Calculated properties

Within r2SCAN, Al_Cu (next to 4 Cu and 8 Rh) in tetragonal Cu₅Rh₄ in I4/mmm (1 in 15) is found to have a substitution energy of -1.8 eV.

A (110) thin film of Pt₃Ru (about 10 Å thick ({100} on the underlying cubic axes), with Au for the outermost Pt) was studied in HSE06, where its density of states within about 0.2 eV of the Fermi level equals 0.504 states/eV per atom, its spin polarisation near the Fermi level equals -2.92 % and its largest spin moment on one atom equals 2.265 μB.

Cl substituting for S (site 7 of 8) in NbW3S8 in Pm (1 in 32) was studied in r2SCAN+D3(BJ), where its density of states within about 0.4 eV of the Fermi level equals 0.215 states/eV per atom.

Within PBEsol, the (101̄1) facet of rhombohedral PtRh in R3̄m (9.4 Å film) is found to have a density of states within about 0.2 eV of the Fermi level of 1.776 states/eV per atom.

Within r2SCAN, Pd_Au⁰ in rhombohedral AgAuPd₂Sc₄ in R3̄m (32-atom cell, from the pure elements) is found to have a formation energy of -0.1 eV.

Sᵢ⁰ in trigonal Mo₃S₅Te₃Zr in P3m1 (36-atom cell, from the pure elements) was studied in r2SCAN (remark: doubtful: it includes the strain energy of another functional's geometry), where its formation energy equals 0.3 eV.

Within HSE06, monoclinic ordered Cd₀.₄Zn₀.₆Te in Cm is found to have a computed widest gap near the Fermi level of 1.793 eV and a computed gap between filled and empty levels of 1.793 eV. Measurements on Cd0.4Zn0.6Te (alloy, zincblende, F-43m) find an optical gap of 1.7 eV (film, direct, thermally evaporated, annealed at 400 C in Ar, UV-VIS-NIR spectroscopy).

Within HISS, SnGe4SSe4 in R3m is found to have a computed band gap of 0.7 eV.

Within SevenNet-0 (machine-learned potential), Al_Zn in hexagonal AuC₂Ti₄Zn in P6̄m2 (1 in 4) is found to have a substitution energy of -0.4 eV.

orthorhombic AgAl₂CoCu in Cmcm was studied in LDA (remark: doubtful: it includes the strain energy of another functional's geometry), where its formation energy equals 0.2 eV per atom.

Within HSE06+D3(BJ), Va_Se⁰ (site 3 of 6) in orthorhombic BiSbSe₃ in Pmn2₁ (40-atom cell, from the pure elements) (remark: doubtful: it includes the strain energy of another functional's geometry) is found to have a formation energy of 2.0 eV.

cubic CaGePt in P2₁3 was studied in r2SCAN, where its density of states within about 0.4 eV of the Fermi level equals 0.275 states/eV per atom.

Within PBEsol, the (001) surface of Ti5MnPt6 in Immm (5.9 Å film) (remark: doubtful) is found to have a surface energy of 2.4 J/m².

Within mBEEF, Bi_Cu in orthorhombic Ca₂CuO₃ in Immm (20% Bi) is found to have a density of states within about 0.4 eV of the Fermi level of 0.159 states/eV per atom.

A two-dimensional (2D) nanosheet of tetragonal BiPd₅Se₂ in I4/mmm (2 layers) was studied in r2SCAN+SOC (remark: doubtful), where its density of states within about 0.2 eV of the Fermi level equals 0.549 states/eV per atom.

The (112̄0) facet of hexagonal InSn in P6̄m2 (4.9 Å film) was studied in PBEsol (remark: doubtful: the cells may differ in a second way, such as a distortion that only some of them made, so their differences needn't come from the stated change), where its surface energy equals 0.5 J/m².

Within BEEF-vdW, a two-dimensional (2D) nanosheet of rhombohedral Ge₂P₂Sr in R3̄m (2 layers) is found to have a cleavage energy of 0.4 J/m².

tetragonal GaPd₂SnSr in P4/nmm was studied in r2SCAN, where its volume equals 22 Å³ per atom.

Zn_Ga (site 4 of 6) in monoclinic AsGa₆N₃P₂ in Pm (1 in 12) was studied in LDA (remark: doubtful: it includes the strain energy of another functional's geometry), where its substitution energy equals 0.4 eV.

The (112̄0) facet of trigonal BGa₂P₃ in P3m1 (3.6 Å film) was studied in HISS, where its ionization potential equals 6.5 eV.

Ge_Sn in monoclinic Ca₂Pt₂Sn in C2/m (1 in 6) was studied in r2SCAN+D3(BJ), where its density of states within about 0.4 eV of the Fermi level equals 0.422 states/eV per atom.

Va_In⁰ (site 1 of 4) in monoclinic GaIn₄N₆Sc in Cm (36-atom cell, from the pure elements) was studied in r2SCAN, where its formation energy equals 6.3 eV.

Within PBEsol, Si_Ga in cubic CoGaSn in F4̄3m (1 in 8) is found to have a density of states within about 0.4 eV of the Fermi level of 0.677 states/eV per atom.

Within PET-MAD-S 1.6 (machine-learned potential), the (100) facet of monoclinic ClHfSe₂Tl in P2₁/m (8.2 Å film) is found to have a surface energy of 0.2 J/m².